DFT results

[HISS] trigonal La-Gd-Pb compound LaGd2Pb9 (P-3m1): calculated band gap = 0.0 eV
[BEEF-vdW] tetragonal Ir-Li-Al compound Ir5LiAl4 (P4/mmm): calculated band gap = 0.0 eV
[HSE] orthorhombic ordered W0.5Mo1.5Ta (Cmm2): calculated band gap = 0.0 eV
[optB86b-vdW+U+SOC] CuCrO2 (Cmcm), -3% uniaxial strain along [100]: calculated band gap = 2.2 eV; vs measured: unstrained CuCrO2 (R-3m): band gap = 3.2 eV